First-principles data

[HSE] near-interface C dangling bond backed by three Si, Al2O3 on 4H-SiC(0001), 1.0 Å into the 4H-SiC from interface 2, the C face, (000-1), of 4H-SiC against Al2O3, total charge +1, reaction: among the atoms of C-H + H in a bond of the channel, a step that breaks C-Si, C-H and Si-H and forms C-H, C-Si and O-Al (remark: one path at one site in one model; a more direct path may be much lower; this method missed its lab check): energy of the transition state relative to the neutral dangling bond alone, H2 in the gas and a hole at the valence edge of 4H-SiC = -1.06 eV